Calculated properties

| Crystal | Symmetry | System | Theory | Result |
|---|---|---|---|---|
| SnSi4C5 | R3m | +1.5% biaxial strain in the (0001) plane | HSE | computed energy gap 1.7 eV |
| orthorhombic Ge2BiSb3Se8 | C222 | - | DFT-LDA | formation energy from the elements -0.2 eV per atom |
| monoclinic TiFe5Co6 | P2/m | applied [001]–[010] shear of +0.75% | EAM (force field) | energy relative to the unstrained structure 0.250 meV per atom; tangential stress 0.909 GPa |
| tetragonal CuGeSeTe | P4/mmm | - | r²SCAN | atomic volume 21 Å³/atom |